First-principles data

When Rb2VF5 (Cmcm) is calculated with PBE+U, the net magnetization is 0.2 μB/atom. We ran PBEsol on orthorhombic MnPtPdNi$_5$ (#47) and found that its net magnetization is 0.8 μB/atom. When Co2Cu (P-3m1) (-1% biaxial strain in the (0001) plane) is calculated with PBEsol, the net magnetization is 1.0 μB/atom. When tetragonal GdMnSi$_2$ (#141) is calculated with PBE+U, the net magnetization is 1.3 μB/atom. When CaCu5-type LaNi$_5$ is calculated with PW91, the net magnetization is 0.2 μB/atom. When Sc2CoZrO6 (Fm-3m) is calculated with PBE, the net magnetization is 0.0 μB/atom. When L21 MnCo$_2$Ge (at the lattice parameters of MnCo$_2$Si) is calculated with PBEsol (remark: doubtful), the net magnetization is 1.2 μB/atom. Experiment gives unstrained MnCo2Ge (Fm-3m) a saturation moment per atom of 1.28 μB. When RuCoSnAl (P4mm) is calculated with PBEsol, the net magnetization is 0.1 μB/atom. When orthorhombic DyLaNi$_2$C$_4$ (#38) (+2.4% biaxial (001) strain at constant perpendicular cell length) is calculated with PBEsol, the net magnetization is 0.6 μB/atom. We ran LDA on orthorhombic Fe$_2$Ni (#67) and found that its net magnetization is 1.6 μB/atom. When cubic RuIr (#221) is calculated with r²SCAN+rVV10, the net magnetization is 1.1 μB/atom. We ran PBE on tetragonal Fe$_2$CoNi (#123) (at the lattice parameters of Fe$_2$CoPd) and found that its net magnetization is 1.9 μB/atom. We ran PBEsol+D3(BJ) on β-Cu$_2$P$_2$O$_7$ (at 12 gigapascals) and found that its net magnetization is 0.2 μB/atom. We ran LDA on orthorhombic YFe$_2$CoH$_6$ (#38) and found that its net magnetization is 0.2 μB/atom. When cubic Ti$_4$Ni$_7$Ge$_6$ (#229) is calculated with PW91, the net magnetization is 0.0 μB/atom. We ran PBEsol on La2MnAlO6 (P4/mmm) (at 4 GPa) and found that its net magnetization is 0.3 μB/atom.